{"compound": "(110) face of silicon in which every outermost atom carries one hydrogen atom", "system": "MoO2Cl2 adsorbed, in-plane cell area 1.25 nm²", "method": "r2SCAN+rVV10", "shortest distance from the molecule's Mo to the surface's H [Å]": 2.87}
{"compound": "methylated amorphous SiO2 (a model of SiOCH), with 2.8 Si-CH3 and 1.4 OH per nm²", "system": "MoO2Cl2 adsorbed on a full inhibitor layer of acetylacetone (enol) (bound by Hacac + OH* → C5H7O2* + H2O; 0.7 per nm²), 1.45 nm² cell", "method": "r2SCAN+rVV10", "remark": "one patch of a glass that a learned potential made; the slab may have a lower form", "shortest distance from the molecule's Mo to the surface's H [Å]": 3.11, "precursor Mo height relative to the top of the undisturbed layer (highest heavy atom) [Å]": -0.2, "Bader charge of the adsorbate [e]": 0.00}
{"compound": "O-covered TiN(111) (1 ML O in the sites the next N layer would occupy), 1/3 of the O carrying H", "system": "bis(cyclopentadienyl)dihydridomolybdenum adsorbed, in-plane cell area 0.93 nm²", "method": "r2SCAN+rVV10", "shortest distance from the molecule's Mo to the surface's H [Å]": 2.61, "Bader charge of the adsorbate [e]": 0.07}